DFT results

monoclinic BaKS4Ta (P21/m) by r2SCAN+rVV10 -> bulk modulus B 20 GPa
monoclinic BaMn2O14Si4Sr2 (C2) by r2SCAN+U -> bulk modulus B 107 GPa
orthorhombic CsF4Fe (Pmma) by r2SCAN+U -> bulk modulus B 49 GPa
tetragonal Ni2Sc5Si (I4/mcm) by r2SCAN -> bulk modulus B 88 GPa
orthorhombic Co3Ir (Pmmn) by r2SCAN -> bulk modulus B 243 GPa
monoclinic CeRb2Sc2Se6 (C2/m) by r2SCAN+rVV10 -> bulk modulus B 34 GPa
orthorhombic CoCuSn4Sr2 (Amm2) by r2SCAN -> bulk modulus B 55 GPa
orthorhombic Ge2Pd4Sc3Si2 (Immm) by r2SCAN -> bulk modulus B 141 GPa
tetragonal ordered W0.5Mo0.5Al (P4mm) by r2SCAN -> bulk modulus B 189 GPa
triclinic Mn2(CO3)3 (manganese(III) carbonate) (P1) by r2SCAN+U -> bulk modulus B 33 GPa
Heusler Ni2MnSn (Fm-3m) by r2SCAN -> bulk modulus B 153 GPa
monoclinic HKMn2O9P2 (P21/m) by r2SCAN+U -> bulk modulus B 82 GPa